Computed values

## IrNi2PtSi5 [Imm2]
r²SCAN results
formation energy: -0.40 eV/atom

## FeLuSi [I4/mmm]
r²SCAN results
remark: doubtful: it relaxed to a cell whose proportions differ from the given one's by over 8%
lowest optical phonon at the zone centre (negative if imaginary): 90.72 cm⁻¹

## AuSe2Br6 [P-1], at 3 GPa
r2SCAN+D3(BJ) results
lattice constant a: 3.948 Å
lattice constant b: 7.528 Å
lattice constant c: 8.599 Å
density: 5.737 g/cm³
mean distance to the nearest neighbour: 2.403 Å
shortest distance from Br to its first shell of neighbours: 2.327 Å

## C12H12S4 [P2_1/c], at 8 GPa
r2SCAN+D3(BJ) results
lattice constant a: 5.728 Å
lattice constant b: 12.47 Å
lattice constant c: 12.39 Å
density: 2.135 g/cm³
mean distance to the nearest neighbour: 1.232 Å
shortest distance from H to its first shell of neighbours: 1.083 Å